Calculated properties

When La substituting for U in UV2 in Fd-3m (1 in 8) is calculated with HSE, the density of electronic states g(E) within roughly 0.4 eV on either side of the Fermi level is 1.141 states/eV per atom.
We ran vdW-DF on a (1 0 0)-oriented surface of lithium ruthenium tin oxide (Li₂RuSnO₆) in Pnn2 (9.8 Å thick) (remark: doubtful: the gap is so narrow that the bands may be crossed or inverted) and found that its theoretical electronic band gap is 0.08 eV.
We ran HSEsol on the (100) surface plane of Ti$_2$Al in Pnma, no. 62 (t$_{film}$ = 10.2 Å) and found that its work function φ is 3.81 eV.
We ran r²SCAN on the Au$_\text{Mo}$ defect (11-fold site) in Mo$_3$Al$_8$ in C2/m, no. 12 (16.7% Au-doped) and found that its density of electronic states g(E) within roughly 0.4 eV on either side of the Fermi level is 0.286 states/eV per atom.
We ran GGA-PBEsol on Ni3Fe2Co in P1 and found that its density of electronic states g(E) within roughly 0.4 eV on either side of the Fermi level is 1.063 states/eV per atom, its spin polarisation of the electronic states near the Fermi level is -51.09 % and its largest on-site spin moment is 2.572 μB.
When the neutral V$_\text{Ti}$ defect (next to 10 Al and 2 Ti) in Ti$_3$TaPt$_2$Al$_6$ in Imm2, no. 44 (24-atom simulation cell) is calculated with r²SCAN, the average outward movement of the atoms coordinating the defect site is -0.012 Å and the maximum change in position of a host atom is 0.058 Å.
When the neutral V$_\text{Cu}$ defect in CaAuCuGe$_2$ in I-4m2, no. 119 (25-atom simulation cell) is calculated with r²SCAN, the density of electronic states g(E) within roughly 0.4 eV on either side of the Fermi level is 0.340 states/eV per atom.
When InGa$_3$TeSe$_3$ in P3m1, no. 156 is calculated with vdW-DF3-opt1, the theoretical largest gap near E$_F$ is 0.320 eV and the theoretical energy separation between the highest filled and lowest empty states is 0.320 eV.
We ran HSE on the (010) surface plane of VGaO$_3$ in Cmcm, no. 63 (t$_{film}$ = 12.1 Å) (remark: not the ground state) and found that its electron affinity is 2.43 eV.
We ran r²SCAN on the neutral Sn$_\text{i}$ defect in AuSn$_3$Sb in P1, no. 1 (30-atom simulation cell) and found that its density of electronic states g(E) within roughly 0.4 eV on either side of the Fermi level is 0.427 states/eV per atom.
We ran GGA-PBEsol on La$_2$Co$_4$SiGeN$_2$ in Amm2, no. 38 and found that its enthalpy of mixing ΔH$_{mix}$ from the Cmcm end members LaCo$_2$GeN and LaCo$_2$SiN is -0.142 meV/atom, its Hill-averaged Poisson ratio is 0.296, its longitudinal acoustic velocity (polycrystalline average) is 5.889 km s⁻¹, its aggregate shear-wave velocity V$_S$ is 3.171 km s⁻¹ and its Debye characteristic temperature from elastic data is 439.2 K.
When GaAl$_3$As$_2$SbP in Pm, no. 6 is calculated with r²SCAN, the bulk modulus B is 72 GPa.
When a vanadium-on-Al substitution in nickel aluminate in I4$_1$/amd, no. 141 (1 out of 8) is calculated with DFT-LDA (remark: doubtful), the density of electronic states g(E) within roughly 0.4 eV on either side of the Fermi level is 0.503 states/eV per atom, the spin polarisation of the electronic states near the Fermi level is -99.63 %, the total magnetic moment per cell is 6 μB and the largest on-site spin moment is 1.494 μB.
When the neutral V$_\text{Sr}$ defect (next to 3 Ag and 2 Pd) in Sr$_7$Pd$_2$Ag$_2$ in Imm2, no. 44 (33-atom simulation cell) is calculated with WC (remark: doubtful: a label or description may not fit the structure that was computed), the density of electronic states g(E) within roughly 0.4 eV on either side of the Fermi level is 0.536 states/eV per atom.
When the Sn$_\text{Ge}$ defect (site 1 of 3) in SiGe in P-6m2, no. 187 (1 out of 24) is calculated with GGA-PBEsol, the substitution energy E$_{sub}$ is 0.42 eV.
When the (100) surface plane of TaAu$_5$ in C2/m, no. 12 (t$_{film}$ = 11.9 Å) is calculated with r2SCAN+rVV10, the theoretical electronic band gap is 0.00 eV.